Computed values

PET-OMat-S (machine-learned potential) gives CuYS₂ (space group P2/m) a formation energy per atom of -1.39 eV atom⁻¹.

r²SCAN predicts that Ni₃MnS₄ (space group P4̄3m) ((110) biaxial strain, ε = -2.25%) has a calculated energy gap of 0.00 eV.

r²SCAN predicts that ordered Cs₀.₂₅K₀.₇₅H (space group I4/mmm) has a unit-cell parameter a of 5.916 Å, a unit cell dimension c of 11.66 Å, a ρ_calc of 2.068 g/cm3, an average nearest-neighbour interatomic distance of 2.847 Å, a shortest Cs nearest-neighbour distance of 2.958 Å and a longest center-to-vertex distance in the Cs coordination polyhedron of 3.114 Å.

HSE gives Sn₃As₂Se₅S (space group P1) a formation energy per atom of -0.23 eV atom⁻¹.

GGA-PBEsol gives ZnSiO3 (space group R-3c) a static relative permittivity of 28.6.

r²SCAN predicts that GaInCdSe₂Te₂ (space group C2) has a volume per atom of 31.5 Å^3/atom.

GGA-PBEsol predicts that Ba2IrNiO6 (space group Fm-3m) has a volume per atom of 12.6 Å^3/atom.

PBEsol+DMFT gives MnScLi₂Se₄ (space group P2/m) a largest lasting magnetic moment of any d shell in the paramagnetic regime of 4.013 μB and a highest instantaneous on-site magnetic moment of the d electrons of 4.126 μB.

PBEsol+D3 predicts that AlCuMg₂Se₄ (space group I4̄2m) ((100) biaxial strain, ε = +3%) has a calculated energy gap of 1.52 eV.

GGA-PBEsol gives GaIn₂AlO₄F₄ (space group Cm) a calculated energy gap of 1.58 eV.

r²SCAN predicts that ordered GeS₀.₅Te₀.₅ (space group I4̄2d) has a min. optical phonon freq. at Γ (imag. as negative) of -100.5 1/cm.

PBEsol+SOC gives InIrO₄ (space group P2₁/c) a density of states within about 0.4 eV of the Fermi energy of 0.473 states/eV per atom.

MACE-MPA-0+D3(BJ) (machine-learned potential) predicts that CdHgZn2Te3Se (space group Cm) has a formation energy per atom of -0.34 eV atom⁻¹.

BEEF-vdW predicts that SnInIr₂ (space group P4/mmm) (remark: doubtful) has a Fermi velocity averaged over the Fermi surface of 7.992 10⁵ m/s.

HSE03+SOC predicts that CoTa₄Si (space group I422) has a density of states within about 0.2 eV of the Fermi energy of 0.727 states/eV per atom.

r²SCAN predicts that CoFe₄Cr (space group F4̄3m) (using the CrFe₄Pd cell parameters) has a min. optical phonon freq. at Γ (imag. as negative) of 70.93 1/cm.